Crystal, Case, Method, Remark, "Xe projectile depth at deepest penetration (from the topmost host atom, positive downward) [Å]", Minimum projectile–Se distance along the trajectory [Å], Minimum projectile–W distance along the trajectory [Å], Highest recoil energy among the slab's selenium atoms [eV], Highest recoil energy among the slab's tungsten atoms [eV]
1L-WSe2, "one impact of a neutral 25 eV Xe atom, normal incidence, impact parameter 0.51 Å to a topmost Se and 1.48 Å to W at 1.7 Å below the top, T = 0 K", r²SCAN molecular dynamics, "one trajectory, not a mean", -1.02, 2.00, 3.10, 8.71, 5.29